- α-cristobalite SiO$_2$(101) with a single-silanol density of 4.9 nm⁻², band of the C-C stretch of CH bonded to two C and Ru (the lower in wavenumber of 2 such; one mode per cell) at the reacting site before the step O-Ru(C5H5)* + H2O → O-Ru(OH)* + CpH (earlier: RuCp2 binds at O-H and loses Cp as CpH), cell area 1.6 nm²: PBEsol (remark: such values missed their lab check in r2SCAN+rVV10) vibrational frequency in the harmonic approximation 1106 1/cm